DFT results

[Ziman's formula (on r2SCAN's electron-phonon coupling, with PBEsol's spin-orbit correction)] Ca2YAu3 in Cmcm, spin-orbit: if heavy: phonon-limited (1/ρ)(dρ/dT) at room temperature = 0.346 % per K
[Ziman's formula (on r2SCAN's electron-phonon coupling, with PBEsol's spin-orbit correction)] L21 Ni2HfAl: phonon-limited (1/ρ)(dρ/dT) at room temperature = 0.349 % per K